First-principles data

| crystal | symmetry | functional | remark | highest zone-center phonon frequency [cm-1] |
|---|---|---|---|---|
| ScGaAl | Pnma, #62 | PBEsol | without LO-TO splitting | 312 |
| Ag₄Cu₃Al | R3m, #160 | EAM (force field) | without LO-TO splitting | 270 |
| HfZrGa2 | I41md | MACE-MPA-0 (machine-learned potential) | without LO-TO splitting | 209 |
| Mg₅La₆Ag | Cmmm, #65 | PBEsol | without LO-TO splitting | 213 |
| TiWCu | P4/nmm, #129 | EAM (force field) | without LO-TO splitting | 261 |
| Ba₂Zr₃O₈ | C2/m, #12 | PBEsol | without LO-TO splitting | 639 |
| HfNb2MoC4 | C2/m | PBEsol | without LO-TO splitting | 677 |
| MgTlO₆I | P312, #149 | SevenNet-0 (machine-learned potential) | without LO-TO splitting | 637 |
| lithium platinate (Li₂PtO₃) | C2/m, #12 | PBEsol | without LO-TO splitting | 595 |
| Fe₂Ga₃ | P3̄m1, #164 | PBEsol | without LO-TO splitting | 301 |
| Cs4RbCuSb2 | R-3m | PET-OMat-S (machine-learned potential) | without LO-TO splitting | 205 |
| ZrNbGa | I4/mmm, #139 | PBEsol | without LO-TO splitting | 261 |